r2SCAN+rVV10 predicts that tetragonal LaBiO₂Te in I4mm has a net moment of 0.00 μB/atom. r2SCAN+rVV10 predicts that hexagonal Li₆SiAs in P-6m2 has a net moment of 0.00 μB/atom. DFT-r2SCAN gives tetragonal ZrTi₂Os₃ intermetallic in P4/mmm a net moment of 0.00 μB/atom. DFT-r2SCAN predicts that monoclinic ordered RuIn₀.₅Ga₁.₅ in C2 has a net moment of 0.00 μB/atom. DFT-PBE gives cubic RaBa intermetallic in Pm-3m a net moment of 0.00 μB/atom. DFT-r2SCAN gives cubic LiMgBe₄ intermetallic in F-43m a net moment of 0.00 μB/atom. DFT-r2SCAN predicts that hexagonal BaIr₃Ga₂ intermetallic in P6/mmm has a net moment of 0.00 μB/atom. DFT-r2SCAN predicts that orthorhombic barium cadmium sulfide BaCdS₂ in Pnma has a net moment of 0.00 μB/atom. DFT-r2SCAN gives NaAlWO5 in Cc a net moment of 0.00 μB/atom. DFT-r2SCAN gives tetragonal sodium copper tin telluride NaCuSn₄Te₅ in I-4 a net moment of 0.00 μB/atom. DFT-r2SCAN gives cubic MgPd₂Sn intermetallic in Fm-3m a net moment of 0.00 μB/atom. DFT-r2SCAN gives KLiO in P4/nmm a net moment of 0.00 μB/atom. DFT-r2SCAN gives monoclinic TlCrGeS₄ in Pm a net moment of 0.00 μB/atom. DFT-r2SCAN gives hexagonal Pt₂PbBi intermetallic in P-6m2 a net moment of 0.00 μB/atom. r2SCAN+rVV10 gives trigonal potassium hydride K₃H in P-3m1 a net moment of 0.00 μB/atom. DFT-r2SCAN gives trigonal Li₆ScAl₂ intermetallic in P-3m1 a net moment of 0.00 μB/atom. r2SCAN+rVV10 gives orthorhombic potassium tin arsenide KSn₃As₃ in Pnma a net moment of 0.00 μB/atom. DFT-r2SCAN gives tetragonal LiYH₂O in P4/mbm a net moment of 0.00 μB/atom. r2SCAN+rVV10 gives trigonal MgGe₂Se₂ in P-3m1 a net moment of 0.00 μB/atom. DFT-PBE predicts that LuCuHgSe3 in P63mc has a net moment of 0.00 μB/atom. DFT-HSE06 gives trigonal Ba₃SeS₂ in P-3m1 a net moment of 0.00 μB/atom. DFT-r2SCAN predicts that monoclinic Li₂HgGeTe₄ in Pm has a net moment of 0.00 μB/atom. r2SCAN+rVV10 predicts that hexagonal ScBC in P-6m2 has a net moment of 0.00 μB/atom. rev-vdW-DF2 gives tetragonal sodium magnesium nitride NaMgN in P4/nmm a net moment of 0.00 μB/atom. r2SCAN+rVV10 gives orthorhombic germylene in Pnma a net moment of 0.00 μB/atom. DFT-r2SCAN gives tetragonal La₄GeC₄ in I-42d a net moment of 0.00 μB/atom. DFT-HSE06 predicts that tetragonal SrBrCl in P4/nmm has a net moment of 0.00 μB/atom. rev-vdW-DF2 gives trigonal potassium copper sulfide KCu₂S₂ in P-3m1 a net moment of 0.00 μB/atom. rev-vdW-DF2 predicts that monoclinic ditantalum hydride in Cm has a net moment of 0.00 μB/atom. DFT-r2SCAN predicts that monoclinic Pb₄SeBr₆ in Cm has a net moment of 0.00 μB/atom. DFT-r2SCAN predicts that Li2HfP2 in P-3m1 has a net moment of 0.00 μB/atom. DFT-r2SCAN gives Zn4PTe2I in I-4 a net moment of 0.00 μB/atom.